Task: estimate the RPA@r2SCAN result for In4P (indium phosphide) [P-3m1] (remark: doubtful: it includes the strain energy of another functional's geometry).
Answer: formation energy -0.01 eV/atom

Task: estimate the PBEsol result for NbVInC (niobium vanadium indium carbide) [P-3m1].
Answer: formation energy -0.46 eV/atom

Q: What does PBEsol give for the Hf-V-Ni compound HfVNi4 [Pmmn]?
A: The formation energy is -0.34 eV/atom.

Task: estimate the PET-MAD-S 1.6 (machine-learned potential) result for ZrRuSi (zirconium ruthenium silicide) [Pnma].
Answer: formation energy -0.99 eV/atom

Q: What does HSE06 give for the Mn-Ag-Cu-Al compound MnAgCuAl [F-43m] (remark: doubtful: it includes the strain energy of another functional's geometry)?
A: The formation energy is -0.09 eV/atom.

Task: estimate the PBEsol result for Pt5NiSnSi2 [I-4m2].
Answer: formation energy -0.59 eV/atom

Q: What does LDA give for In2GeS [Pmn21]?
A: The formation energy is -0.22 eV/atom.

Q: What does PET-OMat-S (machine-learned potential) give for Sc6TeSSe [Cm]?
A: The formation energy is -0.97 eV/atom.